At the r²SCAN level, tetragonal Zn₄Ba (space group I4/mmm, no. 139) shows a first-neighbor distance r(Zn–Zn) of 2.58 Å and a closest Ba–Zn contact distance of 3.49 Å. According to r²SCAN+rVV10, trigonal Th₂AsBr₂ (space group P-3m1, no. 164) has a formation energy per atom of -1.65 eV/atom. According to r²SCAN, rhombohedral TcTlF₆ (space group R-3m, no. 166) has a m(Tc) of 1.12 Bohr magnetons and a m(F) of 0.05 Bohr magnetons. According to r²SCAN+rVV10, orthorhombic ordered Na₀.₇₅Li₀.₂₅At (space group Cmmm, no. 65) has an average electron effective mass of 0.21 mₑ. According to r²SCAN, YIrF6 (space group R-3) has a 4d-projected electron count per Y site in the occupied bands of 0.9, an occupied Y 4d band centre relative to the VBM of -5.70 eV, a 5d-projected electron count per Ir site in the occupied bands of 6.9, an occupied Ir 5d band centre relative to the VBM of -1.71 eV, a 2p-projected electron count per F site in the occupied bands of 5.6 and an occupied F 2p band centre relative to the VBM of -5.14 eV. At the HSE level, monoclinic Cs₄GeTe₆ (space group P2₁/c, no. 14) shows a theoretical band gap of 1.67 eV. At the r²SCAN level, MgGa2Al6 (space group C2/m) shows a first-neighbor distance r(Al–Al) of 2.79 Å, a closest Ga–Al contact distance of 2.81 Å and a closest Mg–Ga contact distance of 2.84 Å. At the r²SCAN+rVV10 level, C3N3Cl3 (space group C2/c) shows a single-crystal elastic constant C11 of 39.4 GPa, a single-crystal elastic constant C12 of 9.2 GPa, a single-crystal elastic constant C13 of 5.2 GPa, a single-crystal elastic constant C22 of 41.3 GPa, a single-crystal elastic constant C23 of 1.1 GPa and a single-crystal elastic constant C33 of 19.5 GPa. According to r²SCAN, orthorhombic InSm₃S₆ (space group Pnnm, no. 58) has a Bader volume averaged over Sm sites of 17.4 Å3, a Bader volume averaged over In sites of 14.9 Å3 and a Bader volume averaged over S sites of 26.1 Å3. According to r²SCAN, HfRh2Au (space group P4/mmm) has a resistivity–mean free path product along the worst axis of 16.5 ×10⁻¹⁶ Ω m² and a transport spin polarization Pt of -24 %. According to r²SCAN+rVV10, Y6GeTe2Se3 (space group C2/m) has a D(EF) with spin-orbit interaction of 0.39 per eV per atom. At the r²SCAN level, triclinic Y₂As₄O₉ (space group P-1, no. 2) shows a volume per atom of 14.8 A^3/atom. At the r²SCAN level, tetragonal ordered SrZn₂Sn₁.₅Ge₀.₅ (space group P-4m2, no. 115) shows a principal component of the electric field gradient at the strontium site of 1.74 ×10²¹ V/m², an EFG asymmetry (Sr) of 0.13, a size of the Sr NMR quadrupolar coupling CQ of 12.8 MHz, a max. NQR freq. (Sr) of 2.13 MHz, a principal component of the electric field gradient at the germanium site of -12.7 ×10²¹ V/m² and an EFG asymmetry (Ge) of 0.00. At the r²SCAN level, monoclinic Al₄Zn₂Sc₃ (space group C2/m, no. 12) shows a 3d-projected electron count per Sc site in the occupied bands of 2.0, a mean energy of the filled scandium 3d states measured from the Fermi level of -1.62 eV, a 3d-projected electron count per Zn site in the occupied bands of 9.9, a mean energy of the filled zinc 3d states measured from the Fermi level of -7.53 eV, a 3p-projected electron count per Al site in the occupied bands of 2.7 and a mean energy of the filled aluminum 3p states measured from the Fermi level of -2.83 eV. According to r²SCAN with spin–orbit coupling, FeCoRuAl (space group F-43m) has an orbital contribution to the Fe magnetic moment with spins oriented along the a axis of 0.047 Bohr magnetons, an orbital contribution to the Co magnetic moment with spins oriented along the a axis of 0.054 Bohr magnetons and an orbital contribution to the Ru magnetic moment with spins oriented along the a axis of -0.004 Bohr magnetons. At the r²SCAN level, γ′-Fe4N (space group Pm-3m) shows a principal component of the electric field gradient at the nitrogen site of 0.00 ×10²¹ V/m². At the r²SCAN level, monoclinic VNbSb₄ (space group Cm, no. 8) shows a Bader volume averaged over Nb sites of 15.9 Å3, a Bader volume averaged over V sites of 11.9 Å3 and a Bader volume averaged over Sb sites of 25.9 Å3. At the r²SCAN level, ZrMnSb2 (space group C2/m) shows a largest sphere-integrated spin magnetic moment of 3.84 Bohr magnetons. According to r²SCAN+rVV10, Y4ScTe5 (space group I4/mmm) has a Bader volume averaged over Y sites of 17.6 Å3, a Bader volume averaged over Sc sites of 12.7 Å3 and a Bader volume averaged over Te sites of 39.8 Å3. At the r²SCAN level, rhombohedral ZnPd₂NiSc₄ (space group R-3m, no. 166) shows a compression modulus of 109 GPa. At the HSE level, NH4FeCl3 (space group P1) shows a magnitude of the largest Fe magnetic moment within atomic spheres of 3.61 Bohr magnetons. At the r²SCAN level, tetragonal AlIr₄Sr₂Si₃ (space group P-4m2, no. 115) shows an absorption cross section per unit volume of a small sphere in water from 400 to 700 nm of 18 μm²/μm³ and an absorption cross section per unit volume of a small sphere in water from 700 to 1350 nm of 6.0 μm²/μm³. According to r²SCAN+rVV10, triclinic C₁₂H₈Ag₃N₃O₇ (space group P-1, no. 2) has an electron effective mass m* (in-plane) of 4.3 mₑ, an electron density-of-states effective mass of 3.9 mₑ, a conduction band effective density of states Nc at 300 K of 1.9e+20 cm^-3, an energy offset of the second conduction band from the first of 0.14 eV, a hole effective mass of 13 mₑ and an in-plane hole mass of 14 mₑ. At the r²SCAN level, TaV2Mo2 (space group R-3m) shows a size of the V NMR quadrupolar coupling CQ of 0.379 MHz, a max. NQR freq. (V) of 0.081 MHz, a principal component of the electric field gradient at the molybdenum site of -2.53 ×10²¹ V/m², an EFG asymmetry (Mo) of 0.00, a size of the Mo NMR quadrupolar coupling CQ of 1.35 MHz and a max. NQR freq. (Mo) of 0.404 MHz. According to r²SCAN, orthorhombic Zn₈La₂Ca (space group Immm, no. 71) has a lightness in the CIE L*a*b* color space of 83, an a* of -2, a yellowness (b*) of 3 and a chroma in the CIE L*a*b* colour space of 4. At the r²SCAN level, monoclinic CrCeNa₂Se₄ (space group P2/m, no. 10) shows a magnetic moment of 0.50 μB per atom. According to r²SCAN, delafossite LuAgO2 (space group R-3m) has an effective hole mass parallel to the ab plane of 0.94 mₑ and an effective hole mass along the crystallographic c axis of 1.2 mₑ. At the r²SCAN level, orthorhombic Pd₆Mg₅Si (space group Cmmm, no. 65) shows a single-crystal elastic constant C44 of 63.3 GPa, a single-crystal elastic constant C55 of 55.8 GPa and a single-crystal elastic constant C66 of 12.2 GPa. According to r²SCAN, hexagonal Ni₁₃Nd₃B₂ (space group P6/mmm, no. 191) has a single-crystal elastic constant C11 of 255 GPa, a single-crystal elastic constant C12 of 108 GPa, a single-crystal elastic constant C13 of 106 GPa, a single-crystal elastic constant C33 of 291 GPa and a single-crystal elastic constant C44 of 70.8 GPa. At the r²SCAN+U level, tetragonal V₂Mn₂SrO₈ (space group I4₁cd, no. 110) shows a single-crystal elastic constant C11 of 141 GPa, a single-crystal elastic constant C12 of 54.8 GPa, a single-crystal elastic constant C13 of 55.1 GPa, a single-crystal elastic constant C33 of 126 GPa, a single-crystal elastic constant C44 of 39.0 GPa and a single-crystal elastic constant C66 of 34.2 GPa. At the HSE level, monoclinic DyCe₂Cs₃S₆ (space group C2/m, no. 12) (remark: 4f levels left out) shows a theoretical band gap of 2.79 eV. According to r²SCAN, orthorhombic GaRh₂La₂ (space group Immm, no. 71) has an ε2^inter(3 eV) of 18 and an ε2^inter(5 eV) of 6.7.